DFT results

monoclinic Sr2PtSeO6 in C2/m (in the unit cell of Sr2PtTeO6) was studied in HSE06@PBE, where its calculated smallest direct gap equals 3.697 eV.